Calculated properties

Calculations on LaAuZn2Al (space group Imm2, No. 44) with DFT (r2SCAN) yield a closest Zn–Zn contact distance of 2.55 Å, a minimum Au–Al interatomic distance of 2.59 Å, a minimum Au–Zn interatomic distance of 2.59 Å and a minimum La–Zn interatomic distance of 3.29 Å.
With DFT (r2SCAN), we obtain for Hf8AgZn3 (space group P4/mmm) a minimum Hf–Zn interatomic distance of 2.89 Å and a minimum Hf–Ag interatomic distance of 3.00 Å.
Calculations on GeTeCl2 (space group Pnna, No. 52) with r2SCAN+rVV10 yield a minimum Ge–Cl interatomic distance of 2.16 Å and a minimum Ge–Te interatomic distance of 2.57 Å.
Calculations on TiV2Mn (space group Immm, No. 71) with DFT (r2SCAN) yield a minimum V–Mn interatomic distance of 2.48 Å and a minimum Ti–Mn interatomic distance of 2.55 Å.
Calculations on Au2AgSb (space group Pmc21) with DFT (r2SCAN) yield a minimum Au–Sb interatomic distance of 2.78 Å, a closest Au–Au contact distance of 2.79 Å and a closest Ag–Ag contact distance of 2.91 Å.
With DFT (r2SCAN), we obtain for CaPtSb (space group Pnma) a minimum Pt–Sb interatomic distance of 2.69 Å and a minimum Ca–Pt interatomic distance of 3.12 Å.
With r2SCAN+rVV10, we obtain for NpCl2F5 (space group P-1, No. 2) a minimum Np–F interatomic distance of 1.99 Å and a closest Cl–Cl contact distance of 2.00 Å.
Calculations on Zr2RhPt5 (space group Pbam, No. 55) with DFT (r2SCAN) yield a minimum Zr–Rh interatomic distance of 2.79 Å, a minimum Zr–Pt interatomic distance of 2.80 Å and a closest Pt–Pt contact distance of 2.82 Å.
Calculations on Y2Nb4Zn3C3 (space group C2/c) with DFT (r2SCAN) yield a minimum Nb–C interatomic distance of 2.15 Å, a minimum Y–C interatomic distance of 2.50 Å and a closest Zn–Zn contact distance of 2.80 Å.
Calculations on AgPb5Cl12 (space group C2/m, No. 12) with r2SCAN+rVV10 yield a minimum Ag–Cl interatomic distance of 2.49 Å and a minimum Pb–Cl interatomic distance of 2.77 Å.
With DFT (r2SCAN), we obtain for V6Cr5Al (space group Immm, No. 71) a minimum V–Cr interatomic distance of 2.50 Å and a minimum V–Al interatomic distance of 2.61 Å.
Calculations on Ag5In2Sn2 (space group P-1, No. 2) with DFT (r2SCAN) yield a closest Ag–Ag contact distance of 2.85 Å, a minimum Ag–Sn interatomic distance of 2.89 Å and a minimum Ag–In interatomic distance of 2.92 Å.
With r2SCAN+rVV10, we obtain for C10H10N2O4 (space group P21/c, No. 14) a minimum C–H interatomic distance of 1.09 Å, a minimum C–N interatomic distance of 1.16 Å, a minimum C–O interatomic distance of 1.21 Å and a closest C–C contact distance of 1.36 Å.
With r2SCAN+rVV10, we obtain for Ag3TcI2Cl6 (space group C2/m, No. 12) a minimum Tc–Cl interatomic distance of 2.34 Å, a minimum Ag–I interatomic distance of 2.75 Å and a minimum Ag–Cl interatomic distance of 2.80 Å.
Calculations on AcFe2I8 (space group Cm, No. 8) with r2SCAN+U+rVV10 yield a minimum Fe–I interatomic distance of 2.50 Å and a minimum Ac–I interatomic distance of 3.19 Å.
Calculations on CsNaThO3 (space group P21/m) with DFT (r2SCAN) yield a minimum Th–O interatomic distance of 2.22 Å, a minimum Na–O interatomic distance of 2.30 Å and a minimum Cs–O interatomic distance of 2.92 Å.